Simulation summary

| crystal | system | method | remark | mean initial-state ΔE$_B$(Zn 1s) for the 39 sites with Zn–O coordination number 4 (zero at the mean of all Zn sites) [eV] | mean initial-state ΔE$_B$(Zn 1s) for the 8 sites with Zn–O coordination number 5 (zero at the mean of all Zn sites) [eV] |
|---|---|---|---|---|---|
| amorphous phase of In-Ga-Zn-O with 1:1:4 cation stoichiometry | 48 Zn atoms, undefected host, quenched structure no. 5 | DFT-r2SCAN | not checked against measurements; a learned potential made the glass | 0.00 | -0.05 |